Calculated properties

amorphous Ge56Ti44 oxide by r2SCAN+rVV10 (remark: a learned potential made the glass; this method failed its lab check; its conductivities tend to be low) => Allen–Feldman κ at 600 K 0.917 W m-1 K-1
40.4ZrO2–29.5HfO2–20.8TiO2–9.3La2O3 glass (mol%) by r2SCAN+rVV10 (remark: a learned potential made the glass; this method failed its lab check; its conductivities tend to be low) => Allen–Feldman κ at 100 K 0.420 W m-1 K-1, Allen–Feldman κ at 150 K 0.592 W m-1 K-1, Allen–Feldman κ at 200 K 0.719 W m-1 K-1, Allen–Feldman κ at 250 K 0.809 W m-1 K-1, Allen–Feldman κ at 400 K 0.951 W m-1 K-1, Allen–Feldman κ at 500 K 0.994 W m-1 K-1
Ge32Sb16Se31Te21 glass by r2SCAN+rVV10 (remark: a learned potential made the glass; this method failed its lab check; its conductivities tend to be low) => Allen–Feldman κ at 600 K 0.171 W m-1 K-1
amorphous Ga2O3 by r2SCAN+rVV10 (remark: a learned potential made the glass; this method failed its lab check; its conductivities tend to be low) => Allen–Feldman κ at 600 K 1.06 W m-1 K-1
amorphous Zn53Ga39Sn8 oxide by r2SCAN+rVV10 (remark: a learned potential made the glass; this method failed its lab check; its conductivities tend to be low) => Allen–Feldman κ at 100 K 0.471 W m-1 K-1, Allen–Feldman κ at 150 K 0.612 W m-1 K-1, Allen–Feldman κ at 200 K 0.704 W m-1 K-1, Allen–Feldman κ at 250 K 0.767 W m-1 K-1, Allen–Feldman κ at 400 K 0.863 W m-1 K-1, Allen–Feldman κ at 500 K 0.892 W m-1 K-1
Si49H40N11 glass (ρ = 1.806 g/cm³) by r2SCAN+rVV10 (remark: a learned potential made the glass; this method failed its lab check; its conductivities tend to be low) => Allen–Feldman κ at 600 K 0.475 W m-1 K-1
57.6Ta2O5–30.5HfO2–11.9Y2O3 glass (mol%) by r2SCAN+rVV10 (remark: a learned potential made the glass; this method failed its lab check; its conductivities tend to be low) => Allen–Feldman κ at 600 K 0.843 W m-1 K-1
77Al2O3–23Y2O3 glass (mol%) by r2SCAN+rVV10 (remark: a learned potential made the glass; this method failed its lab check; its conductivities tend to be low) => Allen–Feldman κ at 100 K 0.483 W m-1 K-1, Allen–Feldman κ at 150 K 0.733 W m-1 K-1, Allen–Feldman κ at 200 K 0.922 W m-1 K-1, Allen–Feldman κ at 250 K 1.06 W m-1 K-1, Allen–Feldman κ at 400 K 1.30 W m-1 K-1, Allen–Feldman κ at 500 K 1.37 W m-1 K-1
30Al2O3–23.8Ta2O5–46.2TiO2 glass (mol%) by r2SCAN+rVV10 (remark: a learned potential made the glass; this method failed its lab check; its conductivities tend to be low) => Allen–Feldman κ at 100 K 0.402 W m-1 K-1, Allen–Feldman κ at 150 K 0.599 W m-1 K-1, Allen–Feldman κ at 200 K 0.749 W m-1 K-1, Allen–Feldman κ at 250 K 0.860 W m-1 K-1, Allen–Feldman κ at 400 K 1.05 W m-1 K-1, Allen–Feldman κ at 500 K 1.11 W m-1 K-1
60ZrO2–40MgO glass (mol%) by r2SCAN+rVV10 (remark: a learned potential made the glass; this method failed its lab check; its conductivities tend to be low) => Allen–Feldman κ at 100 K 0.514 W m-1 K-1, Allen–Feldman κ at 150 K 0.751 W m-1 K-1, Allen–Feldman κ at 200 K 0.920 W m-1 K-1, Allen–Feldman κ at 250 K 1.03 W m-1 K-1, Allen–Feldman κ at 400 K 1.21 W m-1 K-1, Allen–Feldman κ at 500 K 1.26 W m-1 K-1
Al0.54La0.46O1.206N0.196 glass by r2SCAN+rVV10 (remark: a learned potential made the glass; this method failed its lab check; its conductivities tend to be low) => Allen–Feldman κ at 100 K 0.378 W m-1 K-1, Allen–Feldman κ at 150 K 0.532 W m-1 K-1, Allen–Feldman κ at 200 K 0.643 W m-1 K-1, Allen–Feldman κ at 250 K 0.721 W m-1 K-1, Allen–Feldman κ at 400 K 0.846 W m-1 K-1, Allen–Feldman κ at 500 K 0.884 W m-1 K-1
83.5Ta2O5–16.5HfO2 glass (mol%) by r2SCAN+rVV10 (remark: a learned potential made the glass; this method failed its lab check; its conductivities tend to be low) => Allen–Feldman κ at 600 K 0.807 W m-1 K-1
an amorphous solid of 54.8% PbO, 18.3% Bi2O3, 9.1% Al2O3, 17.8% SiO2 by moles by r2SCAN+rVV10 (remark: a learned potential made the glass; this method failed its lab check; its conductivities tend to be low) => Allen–Feldman κ at 100 K 0.234 W m-1 K-1, Allen–Feldman κ at 150 K 0.298 W m-1 K-1, Allen–Feldman κ at 200 K 0.341 W m-1 K-1, Allen–Feldman κ at 250 K 0.371 W m-1 K-1, Allen–Feldman κ at 400 K 0.417 W m-1 K-1, Allen–Feldman κ at 500 K 0.430 W m-1 K-1
amorphous Si67N17H16 at 2.361 g/cm³ by r2SCAN+rVV10 (remark: a learned potential made the glass; this method failed its lab check; its conductivities tend to be low) => Allen–Feldman κ at 100 K 0.394 W m-1 K-1, Allen–Feldman κ at 150 K 0.531 W m-1 K-1, Allen–Feldman κ at 200 K 0.613 W m-1 K-1, Allen–Feldman κ at 250 K 0.664 W m-1 K-1, Allen–Feldman κ at 400 K 0.737 W m-1 K-1, Allen–Feldman κ at 500 K 0.757 W m-1 K-1
Si54N46 glass (ρ = 2.952 g/cm³) by r2SCAN+rVV10 (remark: a learned potential made the glass; this method failed its lab check; its conductivities tend to be low) => Allen–Feldman κ at 600 K 1.44 W m-1 K-1
62ZnO–20WO3–18GeO2 glass (mol%) by r2SCAN+rVV10 (remark: a learned potential made the glass; this method failed its lab check; its conductivities tend to be low) => Allen–Feldman κ at 600 K 0.724 W m-1 K-1
Ga25Ge14Se61 glass by r2SCAN+rVV10 (remark: a learned potential made the glass; this method failed its lab check; its conductivities tend to be low) => Allen–Feldman κ at 100 K 0.177 W m-1 K-1, Allen–Feldman κ at 150 K 0.193 W m-1 K-1, Allen–Feldman κ at 200 K 0.200 W m-1 K-1, Allen–Feldman κ at 250 K 0.204 W m-1 K-1, Allen–Feldman κ at 400 K 0.209 W m-1 K-1, Allen–Feldman κ at 500 K 0.210 W m-1 K-1
Al0.65Ca0.19Si0.16O0.774N0.474 glass by r2SCAN+rVV10 (remark: a learned potential made the glass; this method failed its lab check; its conductivities tend to be low) => Allen–Feldman κ at 600 K 1.45 W m-1 K-1
amorphous Al70Hf30 oxynitride with 32% N by r2SCAN+rVV10 (remark: a learned potential made the glass; this method failed its lab check; its conductivities tend to be low) => Allen–Feldman κ at 600 K 1.21 W m-1 K-1
H43Si30N17O10 glass (ρ = 2.040 g/cm³) by r2SCAN+rVV10 (remark: a learned potential made the glass; this method failed its lab check; its conductivities tend to be low) => Allen–Feldman κ at 100 K 0.290 W m-1 K-1, Allen–Feldman κ at 150 K 0.386 W m-1 K-1, Allen–Feldman κ at 200 K 0.457 W m-1 K-1, Allen–Feldman κ at 250 K 0.515 W m-1 K-1, Allen–Feldman κ at 400 K 0.637 W m-1 K-1, Allen–Feldman κ at 500 K 0.687 W m-1 K-1
Sb22S78 glass by r2SCAN+rVV10 (remark: a learned potential made the glass; this method failed its lab check; its conductivities tend to be low) => Allen–Feldman κ at 600 K 0.173 W m-1 K-1
Ga18S49Se33 glass by r2SCAN+rVV10 (remark: a learned potential made the glass; this method failed its lab check; its conductivities tend to be low) => Allen–Feldman κ at 100 K 0.142 W m-1 K-1, Allen–Feldman κ at 150 K 0.152 W m-1 K-1, Allen–Feldman κ at 200 K 0.156 W m-1 K-1, Allen–Feldman κ at 250 K 0.159 W m-1 K-1, Allen–Feldman κ at 400 K 0.162 W m-1 K-1, Allen–Feldman κ at 500 K 0.162 W m-1 K-1
Al40O60 glass by r2SCAN+rVV10 (remark: a learned potential made the glass; this method failed its lab check; its conductivities tend to be low) => Allen–Feldman κ at 100 K 0.572 W m-1 K-1, Allen–Feldman κ at 150 K 0.924 W m-1 K-1, Allen–Feldman κ at 200 K 1.20 W m-1 K-1, Allen–Feldman κ at 250 K 1.40 W m-1 K-1, Allen–Feldman κ at 400 K 1.75 W m-1 K-1, Allen–Feldman κ at 500 K 1.86 W m-1 K-1
53Ta2O5–47Nb2O5 glass (mol%) by r2SCAN+rVV10 (remark: a learned potential made the glass; the cells have voids; this method failed its lab check; its conductivities tend to be low) => Allen–Feldman κ at 100 K 0.332 W m-1 K-1, Allen–Feldman κ at 150 K 0.444 W m-1 K-1, Allen–Feldman κ at 200 K 0.523 W m-1 K-1, Allen–Feldman κ at 250 K 0.580 W m-1 K-1, Allen–Feldman κ at 400 K 0.678 W m-1 K-1, Allen–Feldman κ at 500 K 0.711 W m-1 K-1
B59H27N14 glass (ρ = 2.428 g/cm³) by r2SCAN+rVV10 (remark: a learned potential made the glass; the glass is under strong stress; the alloy has partly unmixed; this method failed its lab check; its conductivities tend to be low) => Allen–Feldman κ at 600 K 2.06 W m-1 K-1
Ge44Sb14Te31Se11 glass by r2SCAN+rVV10 (remark: a learned potential made the glass; this method failed its lab check; its conductivities tend to be low) => Allen–Feldman κ at 600 K 0.168 W m-1 K-1
76La2O3–24Sc2O3 glass (mol%) by r2SCAN+rVV10 (remark: a learned potential made the glass; this method failed its lab check; its conductivities tend to be low) => Allen–Feldman κ at 600 K 0.869 W m-1 K-1
Si0.88Ca0.12O0.734N0.764 glass by r2SCAN+rVV10 (remark: a learned potential made the glass; this method failed its lab check; its conductivities tend to be low) => Allen–Feldman κ at 600 K 1.29 W m-1 K-1
67.5HfO2–32.5Ta2O5 glass (mol%) by r2SCAN+rVV10 (remark: a learned potential made the glass; this method failed its lab check; its conductivities tend to be low) => Allen–Feldman κ at 600 K 0.909 W m-1 K-1
58HfO2–42SiO2 glass (mol%) by r2SCAN+rVV10 (remark: a learned potential made the glass; this method failed its lab check; its conductivities tend to be low) => Allen–Feldman κ at 100 K 0.331 W m-1 K-1, Allen–Feldman κ at 150 K 0.447 W m-1 K-1, Allen–Feldman κ at 200 K 0.533 W m-1 K-1, Allen–Feldman κ at 250 K 0.597 W m-1 K-1, Allen–Feldman κ at 400 K 0.710 W m-1 K-1, Allen–Feldman κ at 500 K 0.749 W m-1 K-1
Si42.86N57.14 glass by r2SCAN+rVV10 (remark: a learned potential made the glass; this method failed its lab check; its conductivities tend to be low) => Allen–Feldman κ at 100 K 0.519 W m-1 K-1, Allen–Feldman κ at 150 K 0.873 W m-1 K-1, Allen–Feldman κ at 200 K 1.16 W m-1 K-1, Allen–Feldman κ at 250 K 1.37 W m-1 K-1, Allen–Feldman κ at 400 K 1.75 W m-1 K-1, Allen–Feldman κ at 500 K 1.88 W m-1 K-1
amorphous Si69La21Al10 oxynitride with 50% N by r2SCAN+rVV10 (remark: a learned potential made the glass; this method failed its lab check; its conductivities tend to be low) => Allen–Feldman κ at 100 K 0.365 W m-1 K-1, Allen–Feldman κ at 150 K 0.548 W m-1 K-1, Allen–Feldman κ at 200 K 0.686 W m-1 K-1, Allen–Feldman κ at 250 K 0.789 W m-1 K-1, Allen–Feldman κ at 400 K 0.969 W m-1 K-1, Allen–Feldman κ at 500 K 1.03 W m-1 K-1